DFT results

Neutral Hf on the Fe site in Fe$_{3}$MoHf$_{2}$ (space group R$\bar{3}$m, #166) (24-atom cell) was studied in DFT (r2SCAN) (remark: not the ground state), where its density of states within about 0.4 eV of the Fermi energy equals 0.705 states/eV per atom, its spin polarisation in the vicinity of the Fermi level equals 20.33 %, its total magnetization of the cell equals 18.84 μ_B and its maximum local spin moment equals 2.447 μ_B.

Within N12-SX, an ultrathin sheet of ScTe$_{3}$ (space group Cmcm, #63) (2 layers) is found to have a workfunction of 4.5 eV.